{"compound": "Sc4AsP2S", "space_group": "Cmmm", "method": "PET-OMAD-S (machine-learned potential)", "energy of mixing from Sc4As3S and Sc4P3S in the Cmmm structure [meV/atom]": 5.311}